| Compound | Space group | System | Method | Remark | Result |
|---|---|---|---|---|---|
| monoclinic HfO2 | - | oxygen vacancy next to indium incorporated on the hafnium sublattice, charge -1, on the O site with 3 Hf at 2.04 to 2.14 Å, atom: Hf with 6 O at 2.00 to 2.23 Å, 2.2 Å from the defect | r2SCAN ΔSCF | such values missed their lab check, which had only other elements; the frozen core may make Hf's shifts 10 to 20% too large | Hf 4f core-level shift relative to the perfect crystal -0.48 eV; initial-state contribution to the Hf 4f core-level shift relative to the perfect crystal -0.24 eV; final-state relaxation contribution to the Hf 4f BE shift from the perfect-lattice value -0.24 eV |
| HfZrO4 | Pc | F on O's site next to a vacancy of Hf, polar orthorhombic phase, Hf and Zr in alternate (001) planes, charge -3, on the O site with 2 Hf at 2.04 to 2.13 Å and 1 Zr at 2.17 Å, atom: Hf with 6 O at 2.03 to 2.22 Å and 1 F at 2.14 Å, 2.1 Å from the defect | PBEsol ΔSCF on r2SCAN geometries | such values missed their lab check, which had only other elements; the frozen core may make Hf's shifts 10 to 20% too large | Hf 4f core-level shift relative to the perfect crystal -0.16 eV |
| bilayer of a-HfO2 on top of a-SiO2 | - | Hf atom (bonded to 7 O at 2.06 to 2.33 Å; 3.3 Å into the amorphous HfO2 from the interface) in a stack | HSE06 ΔSCF | atoms' shifts narrowly missed their lab check; one small model of the interface; the frozen core made Hf's shifts 21% too large in test molecules | hafnium 4f binding energy minus its average over the interior of the amorphous HfO2 layer 0.20 eV |
| bilayer of a-HfO2 on top of a-Al2O3 | - | Hf atom (bonded to 6 O at 1.90 to 2.28 Å; 2.0 Å from the defect's centre; 0.4 Å into the amorphous HfO2 from the interface) at an O vacancy (charge +2; 0.5 Å into the amorphous Al2O3 from the interface) in a stack | PBEsol ΔSCF on HSE06 geometries | atoms' shifts narrowly missed their lab check; one small model of the interface; includes a wider rearrangement of the stack; the frozen core made Hf's shifts 21% too large in test molecules | ΔBE(Hf 4f) vs. the interior mean of defect-free amorphous HfO2 0.55 eV; initial-state contribution to the Hf 4f core-level shift relative to the mean line position inside defect-free amorphous HfO2 0.40 eV; final-state contribution to the Hf 4f core-level shift relative to the mean line inside defect-free amorphous HfO2 0.15 eV |
| monoclinic HfO2(010) between TiN(001) electrodes with 3.7 more O per nm² | - | Hf atom (bonded to 5 O at 1.94 to 2.14 Å; 2.0 Å from the defect's centre; 3.2 Å into the monoclinic HfO2(010) from the electrode's outer plane) at an O vacancy (2.0 Å into the monoclinic HfO2(010) from the electrode's outer plane) in a stack | LAK ΔSCF on r2SCAN geometries | atoms' shifts narrowly missed their lab check; one small model of the interface; includes a wider rearrangement of the stack; atoms move off their sites; the defect has rebonded away from its first site; a final state screened by an electron from the metal, up to 1 eV under the poorly screened one; the shift's zero is unsure by a few tenths of an eV; the frozen core made Hf's shifts 21% too large in test molecules | BE(Hf 4f) − mean BE(Hf 4f in defect-free monoclinic HfO2(010), 3–5.5 Å from the metal) -0.21 eV |